Calculated properties

At the r²SCAN+rVV10 and r²SCAN level, orthorhombic Ba5SeS4 (Immm, #71) shows a strongest infrared line of 153 cm-1, a strongest infrared line's intensity of 850 km/mol, a total infrared intensity of 3351 km/mol and a highest polar longitudinal frequency of 251 cm-1.

According to DFT (r2SCAN), CdSO4·H2O (P21/c) has a strongest infrared line of 3251 cm-1, a strongest infrared line's intensity of 1862 km/mol, a total infrared intensity of 7852 km/mol and a highest polar longitudinal frequency of 3343 cm-1.

At the DFT (r2SCAN) level, hexagonal Nd2O3 shows a strongest infrared line of 204 cm-1, a strongest infrared line's intensity of 1803 km/mol, a total infrared intensity of 4386 km/mol and a highest polar longitudinal frequency of 590 cm-1.

According to DFT (r2SCAN), tetragonal La3Ge6N11 (P4bm, #100) has a strongest infrared line of 723 cm-1, a strongest infrared line's intensity of 3924 km/mol, a total infrared intensity of 23266 km/mol and a highest polar longitudinal frequency of 1008 cm-1.

At the r²SCAN+rVV10 and r²SCAN level, BiNbF10 (P-1) shows a strongest infrared line of 680 cm-1, a strongest infrared line's intensity of 477 km/mol, a total infrared intensity of 2960 km/mol and a highest polar longitudinal frequency of 771 cm-1.

At the r²SCAN+rVV10 and r²SCAN level, rhombohedral InAlSb2 (R3m, #160) shows a strongest infrared line of 295 cm-1, a strongest infrared line's intensity of 333 km/mol, a total infrared intensity of 708 km/mol and a highest polar longitudinal frequency of 323 cm-1.

At the DFT (r2SCAN) level, orthorhombic SrZnHf2N4 (Cmcm, #63) shows a strongest infrared line of 198 cm-1, a strongest infrared line's intensity of 2169 km/mol, a total infrared intensity of 13408 km/mol and a highest polar longitudinal frequency of 788 cm-1.

At the DFT (r2SCAN) level, orthorhombic K2C3O3N3H (Cmcm, #63) shows a strongest infrared line of 1454 cm-1, a strongest infrared line's intensity of 2169 km/mol, a total infrared intensity of 9164 km/mol and a highest polar longitudinal frequency of 3386 cm-1.

According to r²SCAN and HSE06, monoclinic Bi2Cu(SeO3)4 (P21/c, #14) has a strongest infrared line of 647 cm-1, a strongest infrared line's intensity of 1775 km/mol, a total infrared intensity of 12954 km/mol and a highest polar longitudinal frequency of 842 cm-1.

According to DFT (r2SCAN), monoclinic Ba2Mg2As2O (C2/m, #12) has a strongest infrared line of 569 cm-1, a strongest infrared line's intensity of 877 km/mol, a total infrared intensity of 3400 km/mol and a highest polar longitudinal frequency of 603 cm-1.

According to r²SCAN+rVV10 and r²SCAN, orthorhombic Cs2ZnI4 (Pnma, #62) has a strongest infrared line of 183 cm-1, a strongest infrared line's intensity of 85.4 km/mol, a total infrared intensity of 370 km/mol and a highest polar longitudinal frequency of 194 cm-1.

According to DFT (r2SCAN), orthorhombic In2GeS4 (Pnma, #62) has a strongest infrared line of 177 cm-1, a strongest infrared line's intensity of 710 km/mol, a total infrared intensity of 3293 km/mol and a highest polar longitudinal frequency of 342 cm-1.

At the r²SCAN and HSE06 level, CaRuO4 (P-1) shows a strongest infrared line of 674 cm-1, a strongest infrared line's intensity of 977 km/mol, a total infrared intensity of 4363 km/mol and a highest polar longitudinal frequency of 863 cm-1.

According to DFT (r2SCAN), rhombohedral Zn3ScGaO6 (R3m, #160) has a strongest infrared line of 300 cm-1, a strongest infrared line's intensity of 2496 km/mol, a total infrared intensity of 7234 km/mol and a highest polar longitudinal frequency of 676 cm-1.

At the DFT (r2SCAN) level, tetragonal Hf3Pd4Sb4 (I-42m, #121) shows a strongest infrared line of 186 cm-1, a strongest infrared line's intensity of 549 km/mol, a total infrared intensity of 1282 km/mol and a highest polar longitudinal frequency of 205 cm-1.

At the DFT (r2SCAN) level, post-perovskite MgGeO3 shows a strongest infrared line of 380 cm-1, a strongest infrared line's intensity of 1316 km/mol, a total infrared intensity of 3661 km/mol and a highest polar longitudinal frequency of 783 cm-1.

According to r²SCAN+rVV10 and r²SCAN, AlPS4 (I222) has a strongest infrared line of 446 cm-1, a strongest infrared line's intensity of 1477 km/mol, a total infrared intensity of 2070 km/mol and a highest polar longitudinal frequency of 600 cm-1.

At the DFT (r2SCAN) level, δ-ZnAu2(CN)4 shows a strongest infrared line of 2230 cm-1, a strongest infrared line's intensity of 661 km/mol, a total infrared intensity of 2052 km/mol and a highest polar longitudinal frequency of 2254 cm-1.

According to DFT (r2SCAN), orthorhombic SrCuScSe2S (Cmcm, #63) has a strongest infrared line of 168 cm-1, a strongest infrared line's intensity of 689 km/mol, a total infrared intensity of 2361 km/mol and a highest polar longitudinal frequency of 309 cm-1.

According to DFT (r2SCAN), monoclinic Ba2Si3O8 (P21, #4) has a strongest infrared line of 1101 cm-1, a strongest infrared line's intensity of 936 km/mol, a total infrared intensity of 8595 km/mol and a highest polar longitudinal frequency of 1163 cm-1.

According to DFT (r2SCAN), CaC2-III has a strongest infrared line of 252 cm-1, a strongest infrared line's intensity of 354 km/mol, a total infrared intensity of 1016 km/mol and a highest polar longitudinal frequency of 417 cm-1.

According to DFT (r2SCAN), orthorhombic Ba6Mg7H26 (Immm, #71) has a strongest infrared line of 690 cm-1, a strongest infrared line's intensity of 13041 km/mol, a total infrared intensity of 83853 km/mol and a highest polar longitudinal frequency of 1380 cm-1.

At the r²SCAN and HSE06 level, triclinic Tm2Cu(SO4)2(TeO3)2 (P-1, #2) shows a strongest infrared line of 1186 cm-1, a strongest infrared line's intensity of 2358 km/mol, a total infrared intensity of 14428 km/mol and a highest polar longitudinal frequency of 1252 cm-1.

At the r²SCAN+rVV10 and r²SCAN level, 3R-MoS2 shows a strongest infrared line of 384 cm-1, a strongest infrared line's intensity of 37.0 km/mol, a total infrared intensity of 43.9 km/mol and a highest polar longitudinal frequency of 471 cm-1.